First-principles data

* MgMnO<sub>3</sub> ilmenite: r²SCAN+U MFP above which phonons contribute half of κ<sub>L</sub> at room temperature from the Boltzmann transport equation with r²SCAN+U 59.3 nm, r2SCAN+U BTE 4ph share of heat-carrying phonon scattering at room temperature 3.8 %, r2SCAN+U isotope effect P = κ<sub>pure</sub>/κ<sub>nat</sub> − 1 on the lattice thermal conductivity at room temperature 1.4 %